- SrMg4Zn (Cmcm, #63): r2SCAN meta-GGA mean atomic volume 25.3 Å^3/atom
- LuSc2Tc (Fm-3m, #225): r2SCAN+rVV10 net magnetization 0.00 μ_B/atom
- Hf2PdH2 (I4/mmm, #139), compare: mixture: DFT (PBE) volume per atom (PBE) 12.68 Å^3/atom, PBE formation energy -0.518 eV per atom
- HgPdPt3S5 (C2, #5): r2SCAN+rVV10 (remark: without LO-TO splitting) highest Γ-point phonon frequency 457 cm^-1
- K2SnF6 (P-31c, #163): PBE0 calculated minimum direct band gap 8.65 eV, calculated electronic band gap Eg with SOC included 8.63 eV, ρ 2.97 g cm⁻³
- LiCa2AuP2 (Pnma): r2SCAN meta-GGA high-frequency dielectric constant ε∞ 10.25, lowest zone-centre optical mode frequency 42 cm^-1, max. Gamma-point phonon frequency (incl. LO/TO splitting) 509 cm^-1
- SrPb (Cmcm, #63): r2SCAN meta-GGA ρ 6.70 g cm⁻³, E_coh 3.03 eV per atom, N(EF) 0.34 per eV per atom
- ZrSb (Cmcm, #63): r2SCAN meta-GGA formation energy from the elements -0.81 eV per atom